Calculated properties

compound; symmetry; system; theory; remark; result
wz-GaN with a cation-site B concentration of 20.8%; -; no applied stress, one SQS realization with cell contents Ga₃₈B₁₀N₄₈; DFT (r2SCAN); not checked against measurements; "static permittivity perpendicular to c (at fixed strain) 9.97; static permittivity along c (at fixed strain) 11.78"
elementary step NH₂NH* + * → NH₂* + NH* on Mo(321); -; -; harmonic transition-state theory on rev-vdW-DF2; this method missed its lab check on barriers; "log10 of the forward rate constant in s⁻¹ (200 °C) 9.4; log10 of the forward rate constant in s⁻¹ (300 °C) 10.1; log10 of the forward rate constant in s⁻¹ (400 °C) 10.7; log10 of the backward rate constant in s⁻¹ (300 °C, per site at unit coverages) -15.2"
the aqueous equilibrium [BF3(OH)]⁻ ⇌ [BOF3]²⁻ + H⁺; -; -; ωB97M-V/SMD//B3LYP-D4 with 12 explicit outer waters plus a DLPNO-CCSD(T) correction found without them; "the same calculation in ωB97M-V/SMD missed its lab check; the method's mean absolute error on like measurements is 1.9 log units"; pKa at 25 °C 18.0
interstitial Tl in amorphous SiO₂; -; charge state +1, averaged over cells; DFT (r2SCAN); "this method missed its lab check; a learned potential made the glass"; barrier to migrate 10 Å from its lowest site 0.95 eV
θ-alumina; #12; complex of a F atom occupying an O lattice site and a N atom occupying an O lattice site, most stable configuration of each charge state; DFT (r2SCAN); not checked against measurements; "lowest principal value of the elastic dipole (positive if it expands the crystal) (charge -2, Fermi level at the valence band top) 8.7 eV; middle principal value of the elastic dipole (positive if it expands the crystal) (charge -2, Fermi level at the valence band top) 13.0 eV; highest principal value of the elastic dipole (positive if it expands the crystal) (charge -2, Fermi level at the valence band top) 15.1 eV"
single W atom on freestanding 1H-MoS₂ monolayer with two adjacent S column vacancies (four S atoms missing); -; -; rev-vdW-DF2 on r²SCAN+rVV10 geometries; the same calculation in r2SCAN+rVV10 missed its lab check; "binding energy (at its deepest site, against the free atom, positive if bound) 6.93 eV; energy relative to the free atom (at the transition state for passing through) -4.98 eV; energy relative to an adatom on the pristine sheet (at its deepest site) -4.79 eV; energy relative to an adatom on the pristine sheet (at the transition state for passing through) -2.84 eV"
HNEt2 adsorbed on bare C54-TiSi2(001); -; non-dissociative adsorption, θ = 0.64 nm⁻²; r²SCAN+rVV10; "the thin slab distorts; the surface is metastable, as it has a lower form"; "shortest bond from adsorbate N to surface Ti 2.30 Å; largest change in C-N bond length on adsorption 0.038 Å; largest change in C-H bond length on adsorption -0.014 Å"
the reaction cyclo[CH(O)CHCHCHCHCH]* → cyclo[CCHCH(O)CHCHCH]* + H* on Ir(211); -; -; RPBE//rev-vdW-DF2; -; activation barrier from the adsorbed reactant 0.93 eV
amorphous HfO₂ with 6.7 OH/nm²; -; "tetrakis(dimethylamido)hafnium adsorbed on a full inhibitor layer of 1,3-dimethylimidazol-2-ylidene (bound by IMe + H* → C5H9N2*; 0.8 per nm²), slab cell with a surface area of 1.19 nm²"; r²SCAN+rVV10; "crowded by its periodic images; one patch of a glass that a learned potential made"; "shortest distance from the molecule's Hf to the surface's O 2.14 Å; shortest distance from the molecule's N to the surface's Hf 2.26 Å; height of the precursor's Hf above the undisturbed layer's top heavy atom 1.1 Å; net Bader charge of the adsorbed molecule 0.02 e"
gas-phase dissociative ionization e⁻ + Ge(OH)(OiPr) → Ge(OiPr) + OH⁺ + 2 e⁻; -; -; CCSD(T)//ωB97X-D3(BJ); not checked against measurements; thermochemical threshold energy at 0 K 17.48 eV
O_i point defect near the interface of a-Al₂O₃ on a-InGaZnO₄; -; 2.3 Å into the amorphous Al2O3 from interface 1, bonded to 1 Al + 1 In + 1 O at charge +1, bonded to 2 Al + 1 In at charge -2; hybrid DFT (HSE06); "one site in one model; includes a wider rearrangement of the stack; not converged with the cell's size; this method missed its lab check; includes rebonding"; "vertical level above valence band of amorphous InGaZnO4 (charge +1 to 0) 3.03 eV; relaxation energy after the vertical transition (charge +1 to 0) 1.98 eV; mass-weighted displacement ΔQ between the charge states (+1/0) 17.9 amu^½ Å"
wurtzite AlN with 4.17% Ca and 2.08% V on the cation sublattice; -; no applied stress, one SQS realization with cell contents Al₄₅Ca₂VN₄₈; r²SCAN+rVV10; this method missed its lab check; electromechanical coupling kt² 7.2 %
(Sc, F)-codoped TiO₂ in the α-PbO₂ structure (1 Sc_Ti + 1 F_O in 8 f.u.); -; space group P1, fully optimized lattice, most stable atomic arrangement found; HSE06 on r²SCAN+rVV10 geometries; "not checked against measurements; the α-PbO2-type cell's phonons weren't tested"; calculated band gap 4.39 eV
monoclinic gallium oxide; -; complex of a N atom occupying an O lattice site and interstitial Ga, charge +2, on the Ga site with 4 O at 1.84 to 1.87 Å and the O site with 3 Ga at 1.84 to 1.94 Å, atom: Ga with 1 N at 1.81 Å, 3 O at 1.85 to 1.90 Å and 1 Ga at 2.53 Å, part of the defect; PBEsol ΔSCF on r²SCAN geometries; such values missed their lab check, which had only other elements; core-level Ga 2p binding-energy shift (relative to the mean over Ga's sites in the perfect crystal) 0.93 eV
parallel H-MoTe₂ homobilayer along the lateral displacement pathway from AbA BcB to AbA CaC; -; -1% in-plane biaxial strain, sites labeled bottom to top, uppercase for anions and lowercase for cations; r²SCAN+rVV10; not checked against measurements; "energy of a shear domain wall (Frenkel-Kontorova model) 0.844 eV/nm; energy of a tensile domain wall (Frenkel-Kontorova model) 1.351 eV/nm; width of a tensile domain wall (Frenkel-Kontorova model) 6.17 nm"
D024 ZrPt₃; #194; at the r2SCAN equilibrium geometry; LAK; -; "product ρλ of resistivity and mean free path (constant mean free path, along a) 78.5 ×10⁻¹⁶ Ω m²; product ρλ of resistivity and mean free path (constant mean free path, along c) 39.1 ×10⁻¹⁶ Ω m²; product ρλ of resistivity and mean free path (constant mean free path, from the conductivity's mean over directions) 58.8 ×10⁻¹⁶ Ω m²"